DFT results

- hcp-Ru Σ7 (0001) twist GB with B at the boundary, GB solute coverage = 0.75 atoms nm⁻²: RPBE (remark: the same calculation in r2SCAN missed its lab check) minimum segregation energy over all sites, relative to the most stable bulk Ru site (negative if bound) -1.22 eV